Computed values

r²SCAN gives ordered Sc0.75In0.25N (Cmmm, orthorhombic) a lattice constant a of 6.415 Å, a lattice constant b of 12.86 Å and a lattice constant c of 4.543 Å. BEEF-vdW predicts that the (0001) face of Ta2Co3Au2 (R-3m, rhombohedral) (6.6 Å film) has a net moment of 0.26 μB per atom. HSE06 gives the (101) surface of AuGaSe2 (I-42m) (10.3 Å film) an electron affinity of 3.92 eV. HSE06 gives a neutral Ag vacancy in BaMgAg (I4/mmm) (30-atom cell, from the pure elements) (remark: doubtful: it includes the strain energy of another functional's geometry) a defect formation energy of 0.84 eV. HSE06 gives the (1 1 0) face of Rh3Co7 (Amm2, orthorhombic) (7.8 Å film) (remark: doubtful: it includes the strain energy of another functional's geometry) a surface energy of 1.61 J/m². r²SCAN predicts that a neutral aluminum self-interstitial in Pd5Al3 (P63/mcm, hexagonal) (32-atom cell, Al-rich) has a defect formation energy of -1.08 eV. OFR2 predicts that a neutral platinum-on-silicon antisite (next to 2 Pt and 1 Si) in La3Pt2Si4 (C2/m, monoclinic) (27-atom cell, from the pure elements) (remark: doubtful: it includes the strain energy of another functional's geometry) has a defect formation energy of 0.20 eV. GGA-PBEsol predicts that a neutral silver-on-palladium antisite (13-fold site) in Pd6Ag2Ge (P-62m, hexagonal) (27-atom cell, from the pure elements) has a defect formation energy of 0.01 eV. GGA-PBEsol predicts that a neutral Sb interstitial in Sr2YRh4Sb3 (P-4m2) (30-atom cell, from the pure elements) has a defect formation energy of 0.98 eV. optB88-vdW gives Ca3PdCu (P21/m, monoclinic) a volume of 25.4 Å³ per atom. LDA predicts that a lead atom occupying an aluminum lattice site (site 1 of 3) in WAl5 (P6322, hexagonal) (1 in 40) (remark: doubtful: it includes the strain energy of another functional's geometry) has a substitution energy of 2.39 eV. r²SCAN gives the (0 0 1) face of ScAu2Si (Cmcm, orthorhombic) (10.4 Å film) a surface energy of 1.50 J/m². r²SCAN gives a silver atom occupying a gallium lattice site in Pt5GaP (P4/mmm, tetragonal) (1 in 4) a substitution energy of 1.66 eV. MACE-MPA-0 (machine-learned potential) gives Be2SnPbPAs3 (P1) an elastic Debye temperature of 280.5 K. r²SCAN gives a silver atom occupying a silicon lattice site in C54 titanium disilicide (1 in 24) a density of states within about 0.4 eV of the Fermi level of 0.410 states/eV per atom. r²SCAN gives an aluminum atom occupying a germanium lattice site in Y2AgGe2 (P4/mbm, tetragonal) (1 in 12) a lattice constant a of 7.143 Å, a lattice constant c of 4.275 Å, a mean distance from the doped site to its 9 nearest neighbours of 2.921 Å and a change in volume per atom of 0.554 %. HSE06 gives a slab model of the (001) surface of LiInF3 (about 13 Å thick (on the ordered crystal's own axes)) a calculated band gap of 0.00 eV. r²SCAN+rVV10 predicts that a neutral ruthenium-on-cobalt antisite in MgRuCoSi (F-43m, cubic) (32-atom cell, from the pure elements) has a defect formation energy of -0.05 eV. HSEsol predicts that the (1 1 0) face of HfTi2C3 (I4/mmm, tetragonal) (13.3 Å film) has a calculated band gap of 0.00 eV. HSE06 predicts that the (1 0 0) face of Sr2CaAu (Pnma, orthorhombic) (11.9 Å film) has a calculated band gap of 0.00 eV. r²SCAN+D3(BJ) gives a neutral silver-site vacancy (site 2 of 2) in Sc5Ag4In (P4/mmm, tetragonal) (40-atom cell) a density of states within about 0.4 eV of the Fermi level of 0.854 states/eV per atom. LDA predicts that the (1 1 0) face of VNi2Al (P4/mmm, tetragonal) (7.5 Å film) has a density of states within about 0.2 eV of the Fermi level of 0.868 states/eV per atom. HSE06 gives a phosphorus atom occupying a selenium lattice site in Zr5Pb3Se (P63/mcm, hexagonal) (1 in 4) a density of states within about 0.4 eV of the Fermi level of 0.367 states/eV per atom. MS2 gives a neutral niobium-on-lead antisite in Pb2HfNbO6 (I4mm, tetragonal) (30-atom cell, from the pure elements) (remark: doubtful: it includes the strain energy of another functional's geometry) a defect formation energy of 0.45 eV.